{"compound": "3R-CaSi2", "method": "r²SCAN+SOC", "remark": "The undoped crystal's own electrons and holes change the coefficient by 10 μV/K or more up to 10²⁰ per cm³ at 300 K, up to 10²¹ at 600 K and up to 10²¹ at 900 K, and the second set's often at heavier doping and lower temperature too. Those values, of which some even have their sign reversed, hang on the overlap, and on giving electrons and holes the same relaxation time. r2SCAN can close a real gap", "intrinsic Seebeck coefficient along the a axis at 300 K [uV/K]": -62, "intrinsic Seebeck coefficient along the a axis at 600 K [uV/K]": -94, "intrinsic Seebeck coefficient along the a axis at 900 K [uV/K]": -110, "undoped thermopower at 300 K with ∇T along c [uV/K]": -8, "undoped thermopower at 600 K with ∇T along c [uV/K]": -9, "undoped thermopower at 900 K with ∇T along c [uV/K]": -7}
{"compound": "rhombohedral CaGa2As2O7", "space_group": "R32, #155", "method": "r2SCAN meta-GGA", "remark": "signs depend on the cell's orientation", "electro-optic tensor element r11 [pm/V]": -1.83, "electro-optic tensor element r41 [pm/V]": 0.00}
{"compound": "MnCoGe", "space_group": "P3m1", "method": "r2SCAN meta-GGA", "α_a (300 K) [×10⁻⁶ K⁻¹]": 14.2, "linear thermal expansion coefficient α_b at 300 K [×10⁻⁶ K⁻¹]": 14.2, "c-axis CTE at 300 K [×10⁻⁶ K⁻¹]": 5.0}
{"compound": "BaW2TeO9", "space_group": "P21", "method": "r2SCAN meta-GGA", "rms vibrational amplitude of Te in the a direction at 298 K [angstrom]": 0.077, "u_rms(Te) along b at 298 K [angstrom]": 0.082, "rms thermal displacement of Te atoms parallel to c at 298 K [angstrom]": 0.084, "rms vibrational amplitude of O in the a direction at 298 K [angstrom]": 0.110, "u_rms(O) along b at 298 K [angstrom]": 0.102, "rms thermal displacement of O atoms parallel to c at 298 K [angstrom]": 0.100}
{"compound": "Sr5Sn3", "space_group": "I4/mcm", "system": "electrons", "method": "r²SCAN+SOC", "remark": "The undoped crystal's own electrons and holes change the coefficient by 10 μV/K or more up to 10²⁰ per cm³ at 300 K, up to 10²⁰ at 600 K and up to 10²⁰ at 900 K, and the second set's often at heavier doping and lower temperature too. Those values hang on the overlap, and on giving electrons and holes the same relaxation time. r2SCAN can close a real gap. HSE06 gives these bands no gap", "Seebeck coefficient (1e+18 cm⁻³ doping, 300 K) [uV/K]": -10, "Seebeck coefficient (1e+19 cm⁻³ doping, 300 K) [uV/K]": -13, "Seebeck coefficient (1e+20 cm⁻³ doping, 300 K) [uV/K]": -40, "Seebeck coefficient (1e+21 cm⁻³ doping, 300 K) [uV/K]": -29}
{"compound": "orthorhombic KAgCO3", "space_group": "Ibca, #73", "method": "r2SCAN meta-GGA", "rms vibrational amplitude of K in the a direction at 298 K [angstrom]": 0.119, "u_rms(K) along b at 298 K [angstrom]": 0.136, "rms thermal displacement of K atoms parallel to c at 298 K [angstrom]": 0.123, "rms vibrational amplitude of Ag in the a direction at 298 K [angstrom]": 0.147, "u_rms(Ag) along b at 298 K [angstrom]": 0.117, "rms thermal displacement of Ag atoms parallel to c at 298 K [angstrom]": 0.114}
{"compound": "orthorhombic Tl2SnO3 (thallium tin oxide)", "space_group": "Pnma, #62", "system": "hole carriers", "method": "r²SCAN+SOC", "peak thermoelectric power factor per relaxation time at 300 K [×10¹⁰ W/(m K² s)]": 17, "peak thermoelectric power factor per relaxation time at 600 K [×10¹⁰ W/(m K² s)]": 24, "peak thermoelectric power factor per relaxation time at 900 K [×10¹⁰ W/(m K² s)]": 29}
{"compound": "orthorhombic HgO", "method": "r²SCAN+SOC", "Seebeck coefficient α at 900 K without doping [uV/K]": -162}
{"compound": "rhombohedral FeSO3", "space_group": "R-3, #148", "system": "at 600 K", "method": "r²SCAN+U", "frequency at 50% cumulative lattice thermal conductivity for 100 nm grains [1/cm]": 55, "frequency at 90% cumulative lattice thermal conductivity for 100 nm grains [1/cm]": 177}
{"compound": "rhombohedral NiGeO3", "space_group": "R-3, #148", "method": "r²SCAN+U", "average self-force constant of Ni [N/m]": 202, "average self-force constant of Ge [N/m]": 434, "average self-force constant of O [N/m]": 261}
{"compound": "monoclinic Ca2Bi2O2Se3", "space_group": "C2/m, #12", "method": "r2SCAN meta-GGA", "ε(0)": 45.9}
{"compound": "Ba2InNbO6", "space_group": "Fm-3m", "system": "Ba 3d core level, reference: barium, in space group 229", "method": "r2SCAN meta-GGA", "BE relative to the VBM [eV]": 777.93, "binding energy shift ΔE_B [eV]": -2.57, "initial-state term of the binding energy shift ΔE_B [eV]": -4.40, "screening contribution to the core-level shift [eV]": 1.83}
{"compound": "cubic CdZn7Se8 (cadmium zinc selenide)", "space_group": "F-43m, #216", "system": "Cd 3d5/2 core-level photoemission", "method": "HSE06 hybrid DFT", "BE relative to the VBM [eV]": 401.63}
{"compound": "rhombohedral Ca2CoWO6 (calcium cobalt tungsten oxide)", "space_group": "R3, #146", "method": "r²SCAN+U and HSE06", "highest thickness-shear piezoelectric coupling K² [%]": 17.6, "maximum e_31,f [C m⁻²]": 2.27, "maximum energy harvesting figure of merit [GPa]": 10.2}
{"compound": "CuPtPS2", "space_group": "Cmc21", "method": "r2SCAN meta-GGA", "remark": "without LO-TO splitting", "highest Γ-point phonon frequency [1/cm]": 481}
{"compound": "tetragonal Al2CS", "space_group": "I-42d, #122", "system": "hole carriers", "method": "r²SCAN+SOC", "Seebeck coefficient (1e+18 cm⁻³ doping, 900 K) [uV/K]": 799, "Seebeck coefficient (1e+19 cm⁻³ doping, 900 K) [uV/K]": 601, "Seebeck coefficient (1e+20 cm⁻³ doping, 900 K) [uV/K]": 404, "Seebeck coefficient (1e+21 cm⁻³ doping, 900 K) [uV/K]": 215}